DFT results

Formula, Symmetry, Theory, Result, experimental value
Sc4AlN5, I4/m, PET-OMAD-S (machine-learned potential), shear modulus (Hill average) 158.0 GPa; Young's modulus (Hill average) 378.7 GPa; elastic constant C11 413.6 GPa; elastic constant C12 113.6 GPa; elastic constant C13 106.6 GPa; elastic constant C33 400.9 GPa, -
Cd2HgSeTe2, Imm2, PET-MAD-S 1.6+D3(BJ) (machine-learned potential), shear modulus (Hill average) 11.44 GPa; Young's modulus (Hill average) 31.53 GPa, -
LaSi2NbO8, I-4m2, LDA, shear modulus (Hill average) 71.26 GPa; Young's modulus (Hill average) 191.2 GPa; elastic constant C11 370.3 GPa; elastic constant C12 56.72 GPa; elastic constant C13 131.7 GPa; elastic constant C33 457.4 GPa, -
Fe2PtNi, P4/mmm, PET-OMat-S (machine-learned potential), shear modulus (Hill average) 89.96 GPa; Young's modulus (Hill average) 230.1 GPa; elastic constant C11 224.5 GPa; elastic constant C12 135.1 GPa; elastic constant C13 136.8 GPa; elastic constant C33 310.2 GPa, -
In2AlN3, Cmc2_1, GGA-PBE, shear modulus (Hill average) 67.80 GPa; Young's modulus (Hill average) 175.4 GPa; Poisson's ratio (Hill average) 0.294; Vickers hardness (empirical estimate) 10.24 GPa; longitudinal speed of sound in a polycrystal 6.275 km/s; transverse speed of sound in a polycrystal 3.392 km/s, -
Mg3In2SiO8, Cm, SevenNet-0 (machine-learned potential), shear modulus (Hill average) 54.42 GPa; Young's modulus (Hill average) 144.0 GPa; highest zone-centre vibration of the computed cell 854.8 cm⁻¹; Poisson's ratio (Hill average) 0.323; longitudinal speed of sound in a polycrystal 6.711 km/s; transverse speed of sound in a polycrystal 3.432 km/s, -
TiIn3O6, R3, SevenNet-0 (machine-learned potential), shear modulus (Hill average) 44.12 GPa; Young's modulus (Hill average) 119.0 GPa; highest zone-centre vibration of the computed cell 505.7 cm⁻¹; energy of mixing from In2O3 and Ti2O3 in the R-3c structure 11.27 meV/atom, -
Ga2Al2SnO8, C2/m, GGA-PBE, shear modulus (Hill average) 75.91 GPa; Young's modulus (Hill average) 194.5 GPa; Poisson's ratio (Hill average) 0.281, -
CdGeN2 (cadmium germanium nitride), P3m1, PET-OMat-S (machine-learned potential), shear modulus (Hill average) 45.85 GPa; Young's modulus (Hill average) 121.2 GPa; elastic constant C11 157.8 GPa; elastic constant C12 74.50 GPa; elastic constant C13 77.45 GPa; elastic constant C33 275.9 GPa, -
K2Na3Ag3Se4, Cm, SevenNet-0 (machine-learned potential), shear modulus (Hill average) 8.99 GPa; Young's modulus (Hill average) 23.37 GPa; highest zone-centre vibration of the computed cell 230.2 cm⁻¹, -
Ba3Al3SiGe2, R32, MACE-MPA-0 (machine-learned potential), shear modulus (Hill average) 29.54 GPa; Young's modulus (Hill average) 71.18 GPa; highest zone-centre vibration of the computed cell 349.2 cm⁻¹; energy of mixing from BaAlGe and BaAlSi in the P-6m2 structure -2.320 meV/atom; Poisson's ratio (Hill average) 0.205; longitudinal speed of sound in a polycrystal 4.265 km/s, -
MnFe2Co, Imma, MACE-MPA-0 (machine-learned potential), shear modulus (Hill average) 81.88 GPa; Young's modulus (Hill average) 210.2 GPa; highest zone-centre vibration of the computed cell 277.3 cm⁻¹; Poisson's ratio (Hill average) 0.284; longitudinal speed of sound in a polycrystal 5.803 km/s; transverse speed of sound in a polycrystal 3.189 km/s, -
CuGaS2 (copper thiogallate), Pmn2_1, PET-MAD-S 1.6 (machine-learned potential), shear modulus (Hill average) 29.10 GPa; Young's modulus (Hill average) 77.24 GPa; Poisson's ratio (Hill average) 0.327; longitudinal speed of sound in a polycrystal 5.104 km/s; transverse speed of sound in a polycrystal 2.587 km/s; elastic Debye temperature 324.4 K, CuGaS2 (I-42d): Debye temperature = 356 K (T to 0 K limit)
Ba6SnSiO10, I-42m, rigid-ion Morse (force field), shear modulus (Hill average) 31.97 GPa; Young's modulus (Hill average) 80.73 GPa; highest zone-centre vibration of the computed cell 847.4 cm⁻¹, -
MnCoAs, Pmm2, PET-OMat-S (machine-learned potential), shear modulus (Hill average) 42.48 GPa; Young's modulus (Hill average) 114.4 GPa, -
Pb2SeS, P4/mmm, GGA-PBEsol, shear modulus (Hill average) 30.64 GPa; Young's modulus (Hill average) 77.86 GPa; energy of mixing from PbS and PbSe in the Fm-3m structure 13.17 meV/atom; Poisson's ratio (Hill average) 0.271; longitudinal speed of sound in a polycrystal 3.478 km/s; transverse speed of sound in a polycrystal 1.951 km/s, -